First-principles data

| compound | space group | case | theory | result |
|---|---|---|---|---|
| trigonal RbGeIO6 | #149 | T/K = 600 | r²SCAN | median speed of heat-carrying phonons along the lowest-κ direction 1.7 km/s; median phonon scattering time for heat-carrying modes in the direction of poorest heat conduction 5.3 ps |
| trigonal molybdenum sulfoselenide | #164 | T/K = 300 | r²SCAN+rVV10 | median velocity of phonons carrying heat along the best-conducting direction 2.8 km/s; median relaxation time of heat-carrying phonons along the highest-κ direction 33 ps |
| CuAsTe3 | Cmc21 | at 300 K | r²SCAN+rVV10 | median speed of heat-carrying phonons along the lowest-κ direction 1.1 km/s; median phonon scattering time for heat-carrying modes in the direction of poorest heat conduction 7.2 ps |
| Mn5SnO12 | C2/m | at 600 K | r²SCAN+U+rVV10 | median speed of heat-carrying phonons along the lowest-κ direction 1.5 km/s; median phonon scattering time for heat-carrying modes in the direction of poorest heat conduction 18 ps |
| 1T-PtS2 | P-3m1 | at 600 K | r²SCAN+rVV10 | median velocity of phonons carrying heat along the best-conducting direction 2.6 km/s; median relaxation time of heat-carrying phonons along the highest-κ direction 20 ps |
| AlTe | P63/mmc | at 600 K | r²SCAN+rVV10 | median velocity of phonons carrying heat along the best-conducting direction 1.7 km/s; median relaxation time of heat-carrying phonons along the highest-κ direction 22 ps |
| trigonal GaSiAsSe | #156 | T/K = 600 | r²SCAN+rVV10 | median speed of heat-carrying phonons along the lowest-κ direction 1.2 km/s; median phonon scattering time for heat-carrying modes in the direction of poorest heat conduction 47 ps |
| AgAsO4 | C2/c | at 300 K | r²SCAN | median speed of heat-carrying phonons along the lowest-κ direction 1.5 km/s; median phonon scattering time for heat-carrying modes in the direction of poorest heat conduction 21 ps |
| CdGa4As4Se | R3m | at 600 K | r²SCAN | median velocity of phonons carrying heat along the best-conducting direction 1.6 km/s; median relaxation time of heat-carrying phonons along the highest-κ direction 10 ps |